compound, case, method, remark, result
a shorted capacitor of polar (Pca21) Hf0.5Zr0.5O2 (001) between N-ended TiN(111) electrodes, "8 cation planes thick, ordered alloy, rock-salt TiN strained to fit the film, abrupt single-domain model, polarization counted from cubic fluorite, with 1/2 O added and 1/2 H added for each outermost cation at its top interface, polarized toward the top interface", HSE06 band edges on the r2SCAN+rVV10 line-up, this method missed its lab check; an electrode reconstructed, conduction-band offset from the electrode Fermi level (P away from the interface) 2.55 eV; electron SBH at the interface on the head side of the polarization vector 2.80 eV; Φ_p (P pointing away from the interface) 3.21 eV; Φ_p (P pointing toward the interface) 2.97 eV
shorted MIM capacitor with a wurtzite Al0.67Sc0.33N(0001) dielectric and Mo(110) electrodes, "8 cation planes thick, ordered alloy with zigzag chains of the rarer cation, bcc Mo strained to fit the film, single domain, with In in place of all the outermost cations at its top interface, polarized away from the top interface", PBEsol with a finer k-mesh on r2SCAN+rVV10 geometries, the same calculation in HSE06 missed its lab check; an interface reacted, conduction-band offset from the electrode Fermi level (P away from the interface) 1.19 eV; electron SBH at the interface on the head side of the polarization vector 1.09 eV; Φ_p (P pointing away from the interface) 1.52 eV; Φ_p (P pointing toward the interface) 1.62 eV
(001)-oriented polar orthorhombic Hf0.5Zr0.5O2 (space group Pca2_1) between short-circuited boron-terminated ZrB2(0001) electrodes, "8-cation-layer film, cation-ordered, ZrB2 electrodes (AlB2 structure) strained to the film's lattice, monodomain, sharp interfaces, polarization referenced to the cubic fluorite phase", PBEsol on r2SCAN+rVV10 geometries, the same calculation in HSE06 missed its lab check, electron SBH at the interface on the head side of the polarization vector 2.34 eV; Φ_p (P pointing toward the interface) 1.74 eV
ferroelectric Pca2_1 Hf0.5Zr0.5O2(001) film sandwiched between Mo(110) electrodes under short-circuit conditions, "8 cation planes thick, ordered alloy, bcc Mo strained to the oxide's in-plane lattice, abrupt single-domain model, P relative to fluorite (cubic), top Mo electrode with its interface plane replaced by Ru, P toward the top interface", HSE06 band edges on the r2SCAN+rVV10 line-up, this method missed its lab check; an electrode reconstructed, conduction-band offset from the electrode Fermi level (P away from the interface) 2.15 eV; electron SBH at the interface on the head side of the polarization vector 3.01 eV; Φ_p (P pointing away from the interface) 3.64 eV; Φ_p (P pointing toward the interface) 2.78 eV